Computed values

According to RPBE, S diffusion along the coincidence interface of Rh(111) with TiN(001) (domain-matched at 16:11 surface unit cells, 4.3° twist, TiN carrying strains of 2.4% and -0.8%) (remark: the same calculation in r2SCAN missed its lab check; an idealized interface) has a migration barrier of the pair of substitutional S and a vacancy on Rh sites (along [-101]) of 1.07 eV, a migration barrier of the pair of substitutional S and a vacancy on Rh sites (along [1-21]) of 1.07 eV, a migration barrier of the S interstitial or interstitialcy (along [-101]) of 1.26 eV and a migration barrier of the S interstitial or interstitialcy (along [1-21]) of 1.26 eV.